Calculated properties

Within AM05, SrLa2Cu3Ag3 [P-62m] (remark: doubtful: it includes the strain energy of another functional's geometry) is found to have a formation energy from the elements of -0.13 eV/atom.
Within DFT-PBEsol, SrPbO2 [P4/mmm] is found to have a mean atomic volume of 17.1 Å³/atom.
Within DFT (r2SCAN), a Pd_Br^0 center (site 2 of 2) in Ba4PtPdBr2 [P2/m] (32-atom cell) is found to have a N(E) within ~0.4 eV of E_F of 0.501 states/eV per atom.
Within vdW-DF-C09, a Sc_Al center in Pt3Al [P4/mbm] (1 in 8) (remark: doubtful: it includes the strain energy of another functional's geometry) is found to have a substitution energy of -1.49 eV.
The (001) surface of WRh3 [Pmmn] (14.2 Å film) was studied in hybrid DFT (HSE06) (remark: doubtful: it includes the strain energy of another functional's geometry), where its γ_surf equals 2.67 J m-2.
CrTi2NbN4 [P2/m] was studied in SevenNet-0 (machine-learned potential), where its mean atomic volume equals 9.8 Å³/atom.
Within DFT (r2SCAN), NdIrInAl3Ga [Fmmm] (remark: not the ground state) is found to have a N(E) within ~0.4 eV of E_F of 0.437 states/eV per atom, a spin polarisation in the vicinity of the Fermi level of 40.19 % and a maximum local spin moment of 2.819 Bohr magnetons.
An Y_La center in LaPd7 [Fm-3m] (1 in 4) was studied in DFT-PBEsol, where its N(E) within ~0.4 eV of E_F equals 1.074 states/eV per atom.
Within r²SCAN+rVV10, Ga5Al3Sb8 [Amm2] is found to have a calculated largest gap near E_F of 0.892 eV and a calculated energy gap between occupied and unoccupied states of 0.892 eV.
Within DFT-PBEsol, the (11-20) surface of YTlSeTe [P-6m2] (6.3 Å film) is found to have a calculated band gap of 1.05 eV.
Within DFT-PBEsol, the (10-11) surface of Ti4Ir2Co [R-3m] (10.9 Å film) is found to have an E_vac − E_F of 3.75 eV.
A Cd_Li center in α-Li2O (1 in 32) was studied in DFT-PBEsol, where its total spin magnetic moment of the cell equals 1 Bohr magnetons and its maximum local spin moment equals 0.093 Bohr magnetons.
Within DFT-PBEsol, the (10-10) surface of IrPt2 [P-3m1] (7.2 Å film) (remark: doubtful) is found to have a N(E) within ~0.2 eV of E_F of 1.465 states/eV per atom.
Co4Ni [I4/m] was studied in MEAM (force field), where its mean atomic volume equals 11.0 Å³/atom.
Y3Au3Ag3InGa2 [Imm2] was studied in DFT-PBEsol, where its formation energy from the elements equals -0.55 eV/atom.
A Mo_Nb^0 center in TaNb2Mo5 [I4/mmm] (32-atom cell, from the pure elements) was studied in hybrid DFT (HSE06) (remark: doubtful: it includes the strain energy of another functional's geometry), where its defect formation energy equals 0.21 eV.